Computed values

- H at an interstitial site in amorphous In-Ga oxide (In:Ga = 1:2 at. ratio), defect of charge -1, H–Ga/In/In bond distances 1.74/1.95/2.45 Å, distance from H to the closest O atom 2.33 Å: r²SCAN (remark: a learned potential made the glass; this method's wavenumbers just missed their lab check) top harmonic frequency among the H vibrations 1367 cm⁻¹, net Bader charge of H -0.49 e
- O vacancy capturing one H in amorphous In-Zn-O (In:Zn = 1:1), In–H–In bridge in charge state -1, bonds of 1.80 and 2.03 Å, min. H···O separation 2.64 Å: r²SCAN (remark: a learned potential made the glass; this method's wavenumbers just missed their lab check) top harmonic frequency among the H vibrations 1648 cm⁻¹, net Bader charge of H -0.44 e
- H_O (one H on an O site) in amorphous In-Ga-Zn oxide with In:Ga:Zn = 4:2:3, In–H–In bridge in charge state +1, bonds of 1.99 and 2.08 Å, min. H···O separation 2.54 Å: r²SCAN (remark: a learned potential made the glass; this method's wavenumbers just missed their lab check) top harmonic frequency among the H vibrations 1049 cm⁻¹, net Bader charge of H -0.49 e
- interstitial H in amorphous In-Ga-Zn oxide (In:Ga:Zn = 3:2:1), charge -1, with H bonded to In at 1.86 Å, In at 2.17 Å, and 2.39 Å from the nearest O: r²SCAN (remark: a learned potential made the glass; this method's wavenumbers just missed their lab check) top harmonic frequency among the H vibrations 1380 cm⁻¹, net Bader charge of H -0.47 e
- O vacancy capturing one H in amorphous Ga-Zn-O (Ga:Zn = 1:1), Zn–H–Ga bridge in charge state +1, Zn–H 1.61 Å, H–Ga 2.03 Å, min. H···O separation 2.52 Å: r²SCAN (remark: a learned potential made the glass; this method's wavenumbers just missed their lab check) top harmonic frequency among the H vibrations 1643 cm⁻¹, net Bader charge of H -0.47 e
- H_O in low-density a-InGaZnO$_4$ (5.53 g/cm³), Ga–H–In bridge in charge state +1, Ga–H 1.60 Å, H–In 2.15 Å, min. H···O separation 2.61 Å: r²SCAN (remark: a learned potential made the glass; this method's wavenumbers just missed their lab check) top harmonic frequency among the H vibrations 1781 cm⁻¹, net Bader charge of H -0.45 e
- H at an interstitial site in amorphous In-Zn oxide (In:Zn = 1:2 at. ratio), charge -1, with H bonded to Zn at 1.87 Å, In at 1.92 Å, Zn at 1.93 Å, and 2.52 Å from the nearest O: r²SCAN (remark: a learned potential made the glass; this method's wavenumbers just missed their lab check) top harmonic frequency among the H vibrations 1293 cm⁻¹, net Bader charge of H -0.47 e
- hydrogen interstitial defect in amorphous In-Ga-Zn oxide of metal composition In:Ga:Zn = 1:2:1, Ga–H–In bridge in charge state -1, Ga–H 1.65 Å, H–In 2.07 Å, min. H···O separation 2.84 Å: r²SCAN (remark: a learned potential made the glass; this method's wavenumbers just missed their lab check) top harmonic frequency among the H vibrations 1599 cm⁻¹, net Bader charge of H -0.46 e